a-InGaZnO4 (low density, 4.75 g/cc), O atom (neighbours Ga at 1.86 Å (which has 4 O), Zn at 2.06 Å (3 O), Zn at 2.09 Å (4 O), In at 2.20 Å (4 O); 6.91 Å from the defect) at an O vacancy (charge +1; the missing O was bonded to 1 In, 1 Ga and 2 Zn; nearest metals Ga at 2.0 Å, In at 2.1 Å, Zn at 2.7 Å, Zn at 2.8 Å and In at 3.3 Å) | HSE06 on r2SCAN geometries (remark: a learned potential made the glass; this form is never the stable one in HSE06) | net s spin on the atom (in its PAW sphere) 0.009 electrons | net p spin on the atom (in its PAW sphere) 0.048 electrons
amorphous InZnO_x (In/Zn = 1/2), Zn atom (neighbours O at 2.00, 2.03, 2.13, 2.18 and 2.23 Å; nearest metal Zn at 2.59 Å; 1.83 Å from the defect) at an O vacancy with one H 2.7 Å away (charge 0; as H on metal; the missing O was bonded to 1 In and 3 Zn; the metals nearest to the vacant site are Zn at 1.8 Å, Zn at 1.9 Å, Zn at 1.9 Å, In at 2.6 Å and In at 2.9 Å) | HSE06 on r2SCAN geometries (remark: a learned potential made the glass; it may ionize in a larger cell; this form is never the stable one in HSE06) | net s spin on the atom (in its PAW sphere) 0.008 electrons | net p spin on the atom (in its PAW sphere) 0.011 electrons | net d spin on the atom (in its PAW sphere) 0.012 electrons